Computed values

TiN3Cl3 (P-1), S substituting for Cl (site 2 of 3), 1 in 12
functional: LDA
net spin magnetic moment per cell: 1 μB
highest spin magnetic moment among all atomic sites: 0.861 μB

As2AuCs5 (No. 166)
functional: r2SCAN
CBM effective mass: 0.47 m_0

Pb4S4Se3Sn3 (No. 8), As on the S site (site 3 of 4), on 1 of 12 sublattice sites
functional: HSE06
calculated E_LUMO − E_HOMO: 0.000 eV

CoFe3Mn3Pt (No. 99)
functional: PBEsol
remark: doubtful
average volume per atom: 11.0 Å^3/atom

HfN5Ti3V (No. 8), neutral antisite vanadium on the Ti sublattice (site 3 of 3), supercell size: 30 atoms, reference: pure elements
functional: rVV10
remark: doubtful: it includes the strain energy of another functional's geometry
formation enthalpy: 1.40 eV

Al5AsP3Sb (No. 160), Te on the P site (site 2 of 3), on 1 of 12 sublattice sites
functional: PBEsol
remark: doubtful
net spin magnetic moment per cell: 0.333 μB
highest spin magnetic moment among all atomic sites: 0.009 μB

CrFe3Co4 (Fmm2)
functional: r2SCAN
remark: doubtful: it includes the strain energy of another functional's geometry
enthalpy of formation: 0.22 eV atom⁻¹

IrNbTiV, (110) slab, ca. 13 Å thick
functional: PBEsol
density of states within about 0.2 eV of the Fermi energy: 0.858 states/eV per atom

Ge3Ni2O8 (No. 12), (110) facet, slab thickness = 9.8 Å
functional: HSE06
mean nearest-neighbour (NN) spacing: 1.853 Å
extent of the slab's atomic coordinates along the surface normal: 8.826 Å
min. internuclear distance: 1.710 Å

Al3Cu2 (No. 164), Bi on the Al site (11-fold site), on 1 of 18 sublattice sites
functional: PBEsol
ΔE_sub: 1.81 eV

Cl6LaRb3 (No. 12), (010) facet, slab thickness = 8.0 Å
functional: HSE06
calculated electronic band gap: 6.02 eV

Al4Co2CuRu (No. 139), (100) facet, slab thickness = 3.9 Å
functional: PBEsol
net magnetization: 0.14 μB per atom

In4As3Sb (P1), Se substituting for Sb, 1 in 4
functional: PET-MAD-S 1.6 (machine-learned potential)
ΔE_sub: -0.91 eV

Ni2PdPt, (11-20) slab, thickness ≈ 8 Å, Zn substituted for the outermost Pd
functional: BEEF-vdW
density of states within about 0.2 eV of the Fermi energy: 1.306 states/eV per atom
degree of spin polarisation around E_F: -66.83 %
highest spin magnetic moment among all atomic sites: 0.786 μB

CrMnNb2 (No. 225), (110) facet, slab thickness = 4.3 Å
functional: LDA
net magnetization: 0.67 μB per atom

Fe4GaTi3 (No. 123)
functional: PBEsol+SOC
density of states within about 0.2 eV of the Fermi energy: 0.603 states/eV per atom